First-principles data

We ran HSE06+D3(BJ) on ordered P<sub>2</sub>Se<sub>0.75</sub>S<sub>0.25</sub> (Cm) (remark: doubtful: it includes the strain energy of another functional's geometry) and found that its ΔH<sub>mix</sub> relative to P<sub>2</sub>Se (P21/m) and P<sub>2</sub>S (P21/m) is 0.237 meV per atom.